Computed values

Within optB88-vdW on rev-vdW-DF2 geometries, an ordered monolayer of the phosphonic acid C12H27O3P (R-PO(OH)2 → RPO3H* + ½ H2, R = dodecyl) on bare (100)-oriented copper surface (3.94 molecules per square nanometre, with 1 in the computational cell) (remark: this kind of calculation missed its lab check; such changes were mostly too negative; noisy by about 0.05 eV) is found to have a work-function modification Δϕ due to the coating of -1.31 eV.

Within LAK on r2SCAN geometries, a Zn atom (bonded to 4 O at 1.86 to 2.04 Å) in a-InGaZnO$_{4}$ obtained at a quenching rate of 270 K ps⁻¹ (quenched structure 4, no defects) (remark: such values missed their lab check; a learned potential made the glass) is found to have a ⁶⁷Zn C_Q of -23.9 MHz.

the dissociation of C$_{4}$H$_{5}$O$_{6}$⁻ into H⁺ and C$_{4}$H$_{4}$O$_{6}$²⁻ in water (ligand, in any protonation state: L-tartrate) was studied in DLPNO-CCSD(T)/CBS//B3LYP-D4 plus ωB97M-V/SMD solvation with no outer waters and a literature proton hydration energy (remark: the same calculation in ωB97M-V/SMD missed its lab check; the method's mean absolute error on like measurements is 3.2 log units), where its acid dissociation exponent at 25 °C equals 6.4.

Randomly placed Zr vacancies in Al3Zr [Pm-3m] (5.8 per 100 lattice sites, or 23% of the Zr sites, atoms at rest, averaged over directions) was studied in r2SCAN + Kubo-Greenwood on PBEsol geometries (remark: not checked against measurements), where its residual resistivity ρ$_{0}$ equals 86.7 μΩ·cm and its specific residual resistivity of the defects ρ$_{0}$/c equals 15 μΩ cm per % of sites.

Within one-shot HSE06 on r2SCAN+rVV10 orbitals and geometries, a free-standing (100) film of 6 cation layers cut from monoclinic (P21/c) ZrO2 (with 1 HF taken up on each face per 28 Å² cell) (remark: not checked against measurements) is found to have an E$_{surf}$ (mean of both faces, relative to the crystal and free HF at 0 K) of 0.41 J/m2, a ΔE vs. bulk m-phase (P21/c) and free HF at 0 K of 117.5 meV per cation and a ΔE$_{ads}$ per HF vs. the bare slab (exothermic if negative) of -2.106 eV.

gaseous InO2 (name: indium dioxide) was studied in r2SCAN-D4//ωB97X-D3(BJ) (remark: not checked against measurements; a ground state's spin is unsure), where its first adiabatic ionization energy equals 9.69 eV.

Within LAK on r2SCAN geometries, crystalline Si$_{3}$Ge (P-4m2) with 7.5×10²⁰ cm⁻³ of B impurities at 6.25% Ge-site occupancy (atomically ordered alloy, neutral dopants on a regular lattice, r2SCAN cell of the dopant-free crystal, SOC off) (remark: the same calculation in HSE06 missed its lab check) is found to have a hole conductivity effective mass of 0.362 mₑ and a bare free-carrier plasmon energy of 1.69 eV.

Within ωB97M-V//PBE0-D3(BJ), the gas-phase reaction GeCl3(OMe) → GeHCl3 + HCHO (remark: not checked against measurements) is found to have a ΔH(298 K) of reaction of 120.8 kJ mol⁻¹, a Gibbs free energy of reaction at 298 K and 1 bar of 76 kJ mol⁻¹, a Gibbs free energy of reaction at 500 K and 1 bar of 45 kJ mol⁻¹ and a Gibbs free energy of reaction at 700 K and 1 bar of 14 kJ mol⁻¹.

Sr incorporated on the Hf sublattice neighboring interstitial H (Sr$_\text{Hf}$–H$_\text{i}$) in baddeleyite-type hafnia (net magnetization 0 μB (q = +1), 1 μB (q = 0)) was studied in DFT-r2SCAN (remark: one charge is never the lowest (negative U); such energies were too low in their lab check), where its vertical emission energy for radiative capture of an electron by the defect in charge state +1 equals 0.64 eV.

The reaction [C6H6N]* + MoCl5 → Cl* + [C6H6N]MoCl4 at a full inhibitor layer of aniline (bound by aniline + OH* → C6H6N* + H2O; 4.5 per nm²), less one molecule per cell, on amorphous Al2O3 with 7.2 OH per nm² (1.11 nm² cell) was studied in rev-vdW-DF2//r2SCAN+rVV10 (remark: not checked against measurements; from a constrained structure, not a true saddle; one patch of a glass that a learned potential made; the slab has a lower form), where its E$_{TS}$ relative to the separated reactants equals -0.04 eV and its activation barrier relative to the adsorbed state equals 0.57 eV.

Within DFT-r2SCAN, Sc incorporated on the Ga sublattice (ScGa) in beta-gallium(III) oxide [No. 12] (defect charge 0, Ga site with CN = 6, host d(Ga–O) = 1.94–2.07 Å) is found to have a QTAIM charge of a single O atom 3.3 Å away from the defect centre of -1.30 e, a QTAIM charge of a single Ga atom 3.4 Å away from the defect centre of 1.91 e, a QTAIM charge of a single O atom 3.5 Å away from the defect centre of -1.30 e and a QTAIM charge of a single Ga atom 4.6 Å away from the defect centre of 2.00 e.

Within PBEsol on r2SCAN geometries, vacancy-mediated Cu diffusion in cobalt disilicide [No. 225] (Co sublattice, paired with V_Co, rich limits at the elemental references or the onset of spontaneous vacancy formation, other compounds not considered) (remark: the same calculation in r2SCAN missed its lab check; an upper bound; diffusion in real samples may be far faster) is found to have an E$_{a}$ for diffusion, equilibrium c$_{v}$, Co-rich of 4.98 eV and an E$_{a}$ for diffusion, equilibrium c$_{v}$, Si-rich of 3.24 eV.

Within HISS, W_Ga + H near the interface of amorphous HfO$_{2}$ on amorphous InGa$_{3}$Zn$_{2}$O$_{8}$ (in the amorphous InGa$_{3}$Zn$_{2}$O$_{8}$, 1.5 Å away from interface 1) (remark: one site in one model; a metastable level in HSE06; the glass itself may hold the carrier; includes a wider rearrangement of the stack; the same calculation in HSE06 missed its lab check) is found to have a trap energy E$_{T}$ − E$_{V}$ for the +2/+1 transition, with respect to the a-InGa$_{3}$Zn$_{2}$O$_{8}$ valence band of 3.75 eV.

Within ωB97X-D3(BJ), the gas-phase protolysis ZrCl4 + H2O2 → Zr(OOH)Cl3 + HCl is found to have a d(Zr–O) of the new bond in the first product of 1.99 Å, a Mayer bond order of the new Zr-O bond in the first product of 1.21, a net atomic charge of Zr in the first product by Hirshfeld partitioning of 0.65 e, a length of the newly formed H–Cl bond in the second product of 1.28 Å and a second-product Mayer bond order for the newly created H–Cl bond of 0.99.

Within LDA on r2SCAN+rVV10 geometries, a freestanding (101)-oriented tetragonal Hf$_{0.5}$Zr$_{0.5}$O$_{2}$ (P42/nmc) thin film with a thickness of 6 cation layers (indexed on a 3.6 × 3.6 × 5.2 Å cell, Hf and Zr in alternate planes, bare, doped with 1 La for Hf and 1 interstitial H per 45 Å² cell, dopants in the second cation layer) (remark: the same calculation in r2SCAN+rVV10 missed its lab check; the doped film is only metastable; the doped film is only metastable with the dopants in the middle) is found to have a relative energy of La at this site vs. the film center (negative if more stable here) of -0.555 eV per La.

Within scalar-relativistic MP2, the isolated neutral Ni–Pd diatomic system (lowest-lying state found, central collision (b = 0), energy in the centre-of-mass frame) (remark: not checked against measurements) is found to have a classical turning point at 1000 eV of 0.607 Å and a classical turning point at 3000 eV of 0.4356 Å.